Formula & System & Method & Remark & Infrared intensity (per cell, field normal to the surface) [km/mol] \\
\hline
clean low-quartz SiO$_2$(0001) terminated by siloxane bridges & band of the rock of CH3 bonded to N (the 3rd highest in wavenumber of 4 such; one mode per cell) at the reacting site after the step SiMe3(NMe2) → SiMe3* + NMe2*, cell area 1.4 nm² & r2SCAN+rVV10 & not checked against measurements; the product may have lower forms & 0.0 \\